Computed values

r2SCAN+rVV10 predicts that the etch step (*Si)SiF3 + HCl(g) → *SiH + SiClF3(g) (HCl breaking the last Si-Si back bond) on hydrogen-terminated silicon (111) with one Si-H bond per top-layer atom (1.15 nm² cell) (remark: this method missed its lab check on barriers) has an activation barrier (from the adsorbed state) of 1.58 eV, a transition-state energy (relative to the separated reactants) of 1.40 eV, a reverse barrier (from the adsorbed products) of 2.26 eV and an overall barrier (largest rise from any state to a later one, desorption included) of 1.58 eV.

RPBE//r2SCAN+rVV10 gives the reaction O-Hf(C5H5)(NMe2)2* + O3 → O-Hf(C5H5)(NMe2)(NMeCH2-OOOH)* (oxidant's insertion; following O-H* + HfCp(NMe2)3 → O-Hf(C5H5)(NMe2)2* + HNMe2; the grafted Hf is bonded to one O of the surface) on SiO2(101) surface (α-cristobalite) bearing 4.9 OH/nm² as single silanols (1.63 nm² cell) (remark: not checked against measurements; a barrierless path may exist; a higher saddle may lie on the way; a lower path may exist; an electron probably moves on adsorption; one determinant describes ozone poorly; the surface has already gained unpaired spins) an activation barrier (from the adsorbed state) of -0.25 eV and an overall barrier (largest rise from any state to a later one) of 0.00 eV.